Calculated properties

gaseous SiF3(OH), name: trifluoro(hydroxy)silane by G0W0@ωB97X-D3(BJ)//ωB97X-D3(BJ) => ionisation energy of occupied level 1, counted from the highest, degenerate levels grouped 14.0 eV, ionisation energy of occupied level 2, counted from the highest, degenerate levels grouped 14.8 eV, ionisation energy of occupied level 3, counted from the highest, degenerate levels grouped 15.9 eV, ionisation energy of occupied level 4, counted from the highest, degenerate levels grouped 16.5 eV, ionisation energy of occupied level 5, counted from the highest, degenerate levels grouped 17.2 eV, ionisation energy of occupied level 6, counted from the highest, degenerate levels grouped 18.7 eV